{"formula": "MgHg2Te3", "sg": "Cc", "case": "(010) surface, 6.9 Å film", "xc": "r2SCAN+D3(BJ)", "IP [eV]": 5.21}
{"formula": "rhombohedral ScIn3GaN5 (scandium indium gallium nitride)", "sg": "R3m", "case": "(11-20) face, 6.9 Å slab", "xc": "AM05", "IP [eV]": 4.61}
{"formula": "tetragonal Sr5Se4Te", "sg": "I4/m", "case": "(100) face, 9.9 Å slab", "xc": "r2SCAN", "IP [eV]": 4.59}
{"formula": "SrS2O6", "case": "Cl substituting for S in a sheet, 25% Cl", "xc": "HISS", "remark": "doubtful", "IP [eV]": 8.24}
{"formula": "orthorhombic In2SeS", "sg": "Imm2", "case": "atomically thin sheet, 1 layer thick", "xc": "r2SCAN+rVV10", "IP [eV]": 6.42}
{"formula": "CaZrNi2Sb2", "sg": "R3m", "case": "(11-20) surface, 8.7 Å film", "xc": "LDA+U", "IP [eV]": 4.03}
{"formula": "tetragonal HgP2 (mercury phosphide)", "sg": "P4_32_12", "case": "(001) face, 9.8 Å slab", "xc": "HSE06", "IP [eV]": 5.10}
{"formula": "tetragonal ThP2S6", "sg": "P4_2/m", "case": "(101) face, 11.3 Å slab", "xc": "r2SCAN", "IP [eV]": 6.62}
{"formula": "trigonal BaV2CoO8 (barium vanadium cobalt oxide)", "sg": "P-3", "case": "(10-10) face, 8.9 Å slab", "xc": "r2SCAN", "IP [eV]": 7.51}
{"formula": "CaCO3-IIIb", "sg": "P-1", "case": "(100) face, 8.7 Å slab", "xc": "HISS", "IP [eV]": 7.61}
{"formula": "orthorhombic BaCoO3 (barium cobalt oxide)", "sg": "Cmcm", "case": "(010) face, 9.6 Å slab", "xc": "r2SCAN", "IP [eV]": 3.81}
{"formula": "monoclinic MoZnO4", "case": "(110) face, 7.2 Å slab", "xc": "HISS", "IP [eV]": 9.72}
{"formula": "tetragonal Al3PAs2", "sg": "I-4m2", "case": "(100) face, 4.0 Å slab", "xc": "HSE06", "IP [eV]": 6.20}
{"formula": "tetragonal CaCl2 (calcium chloride)", "sg": "P4_2/mnm", "case": "(101) face, 6.9 Å slab", "xc": "HSE06", "IP [eV]": 8.28}
{"formula": "KScSe2", "sg": "R-3m", "case": "(11-20) surface, 5.9 Å film", "xc": "r2SCAN+rVV10", "IP [eV]": 4.52}
{"formula": "trigonal Li3LaAs2 (lithium lanthanum arsenide)", "sg": "P-3m1", "case": "(10-10) face, 18.7 Å slab", "xc": "LDA", "IP [eV]": 4.17}